Calculated properties

Within PBE0-D3(BJ)/SMD//B3LYP-D4, HF-induced splitting of Zr(OH)3-OZr(OH)3 (ZrO2 model cluster) at its Zr–O bond with H3O⁺ as co-reactant under aqueous conditions (extra explicit H2O: 3, etchant: 1 mol/L, preassociated, pathway: metal binds incoming ligand first) (remark: this method missed its lab check; includes the metal's uptake of water; the metal may hold too few waters; forms with a further bridge, which can be much lower, were left out) is found to have a Gibbs free energy at 25 °C of intermediate Int1 (after the metal binds a new ligand other than water, before bond cleavage) referenced to the infinitely separated reactants of -141.3 kJ mol⁻¹, a Gibbs free energy of TS2 (2 H transfers) relative to the separated reactants at 25 °C of -104.7 kJ mol⁻¹, a ΔG(IM2) relative to isolated reactants (bond unbroken, new metal-bound group other than H₂O, T = 25 °C) of -145.0 kJ mol⁻¹ and a Gibbs free energy of TS3 (Zr-O bond cleavage) relative to the separated reactants at 25 °C of -102.3 kJ mol⁻¹.